Simulation summary

amorphous indium gallium zinc oxide with an atomic ratio of In:Ga:Zn = 1:1:2, Zn atom (bonded to 3 O; 3.95 Å from the defect) at an O vacancy (charge +2; the missing O was bonded to 2 Ga and 1 Zn; nearest metals Ga at 1.7 Å, Zn at 1.9 Å, Ga at 1.9 Å, Zn at 3.3 Å and In at 3.3 Å); r²SCAN (remark: not checked against measurements; a learned potential made the glass; the structure isn't a minimum in HSE06; includes a lasting rearrangement of the glass; without the cell's charged background, about 0.2 eV higher per unit of positive charge; with the core hole its sign may differ); initial-state Zn 1s binding-energy shift (relative to its element's mean in the defect-free film): 0.58 eV; initial-state Zn 1s binding-energy shift (relative to the same atom without the defect): 0.11 eV
amorphous indium gallium zinc oxide with an atomic ratio of In:Ga:Zn = 1:3:6, Zn atom (bonded to 3 O and 1 H; to 4 O without the defect; 1.82 Å from the defect) at an O vacancy holding one H (charge +1; as H on metal; the missing O was bonded to 1 In, 2 Ga and 1 Zn; nearest metals Ga at 1.8 Å, Zn at 1.9 Å, In at 2.6 Å, Ga at 2.9 Å and Ga at 3.3 Å); r²SCAN (remark: not checked against measurements; a learned potential made the glass; includes a lasting rearrangement of the glass; without the cell's charged background, about 0.2 eV higher per unit of positive charge; with the core hole its sign may differ); initial-state Zn 1s binding-energy shift (relative to its element's mean in the defect-free film): 0.69 eV; initial-state Zn 1s binding-energy shift (relative to the same atom without the defect): 0.58 eV
amorphous InGaZnO4 of low density (5.53 g/cm³), Zn atom (bonded to 4 O; 3.19 Å from the defect) at an O vacancy holding one H (charge +1; as H on metal; the missing O was bonded to 1 In, 1 Ga and 1 Zn; nearest metals Zn at 1.9 Å, In at 2.1 Å, Ga at 2.7 Å, Zn at 3.4 Å and Zn at 3.4 Å); r²SCAN (remark: not checked against measurements; a learned potential made the glass; includes a lasting rearrangement of the glass; without the cell's charged background, about 0.2 eV higher per unit of positive charge; with the core hole its sign may differ); initial-state Zn 1s binding-energy shift (relative to its element's mean in the defect-free film): 0.12 eV; initial-state Zn 1s binding-energy shift (relative to the same atom without the defect): 0.04 eV
amorphous indium gallium zinc oxide with an atomic ratio of In:Ga:Zn = 5:1:6, Zn atom (bonded to 4 O; 1.91 Å from the defect) at an O vacancy (charge +2; the missing O was bonded to 2 In and 2 Zn; nearest metals Zn at 1.9 Å, In at 2.2 Å, In at 2.3 Å, Zn at 2.6 Å and Ga at 3.2 Å); r²SCAN (remark: not checked against measurements; a learned potential made the glass; without the cell's charged background, about 0.2 eV higher per unit of positive charge; with the core hole its sign may differ); initial-state Zn 1s binding-energy shift (relative to its element's mean in the defect-free film): 0.06 eV; initial-state Zn 1s binding-energy shift (relative to the same atom without the defect): 0.24 eV
amorphous oxide of Ga and Zn in the atomic ratio 1:2, Zn atom (bonded to 3 O and 1 H; to 4 O without the defect; 1.71 Å from the defect) at an O vacancy holding one H (charge +1; as H on metal; the missing O was bonded to 1 Ga and 3 Zn; nearest metals Ga at 1.8 Å, Zn at 1.9 Å, Zn at 2.4 Å, Zn at 3.0 Å and Zn at 3.2 Å); r²SCAN (remark: not checked against measurements; a learned potential made the glass; without the cell's charged background, about 0.2 eV higher per unit of positive charge; with the core hole its sign may differ); initial-state Zn 1s binding-energy shift (relative to its element's mean in the defect-free film): 0.60 eV; initial-state Zn 1s binding-energy shift (relative to the same atom without the defect): 0.37 eV
amorphous indium gallium zinc oxide with an atomic ratio of In:Ga:Zn = 1:1:4, Zn atom (bonded to 4 O; 3.14 Å from the defect) at interstitial H (charge -1; as H on metal; nearest metals Zn at 1.7 Å, Zn at 1.8 Å, Zn at 2.4 Å, Zn at 2.6 Å and Zn at 2.6 Å); r²SCAN (remark: not checked against measurements; a learned potential made the glass; usually not the lowest form at this charge; without the cell's charged background, about 0.2 eV higher per unit of positive charge; with the core hole its sign may differ); initial-state Zn 1s binding-energy shift (relative to its element's mean in the defect-free film): -0.05 eV; initial-state Zn 1s binding-energy shift (relative to the same atom without the defect): -0.24 eV
amorphous indium gallium zinc oxide with an atomic ratio of In:Ga:Zn = 2:1:2, Zn atom (bonded to 3 O; to 4 O without the defect; 2.58 Å from the defect) at an O vacancy (charge 0; the missing O was bonded to 2 In and 2 Zn; nearest metals In at 2.0 Å, In at 2.2 Å, Zn at 2.6 Å, Zn at 3.1 Å and In at 3.7 Å); r²SCAN (remark: not checked against measurements; a learned potential made the glass; it may ionize in a larger cell; with the core hole its sign may differ); initial-state Zn 1s binding-energy shift (relative to its element's mean in the defect-free film): 0.79 eV; initial-state Zn 1s binding-energy shift (relative to the same atom without the defect): 0.74 eV
amorphous indium gallium zinc oxide with an atomic ratio of In:Ga:Zn = 1:3:2, Zn atom (bonded to 4 O; 3.25 Å from the defect) at interstitial H (charge -1; as a hydroxyl; nearest metals Ga at 2.3 Å, Zn at 2.6 Å, Ga at 2.7 Å, Zn at 2.9 Å and Zn at 3.3 Å); r²SCAN (remark: not checked against measurements; a learned potential made the glass; metals trap two of the electrons, and in HSE06 such forms are almost never as stable as charge +1; without the cell's charged background, about 0.2 eV higher per unit of positive charge; with the core hole its sign may differ); initial-state Zn 1s binding-energy shift (relative to its element's mean in the defect-free film): 0.16 eV; initial-state Zn 1s binding-energy shift (relative to the same atom without the defect): -0.07 eV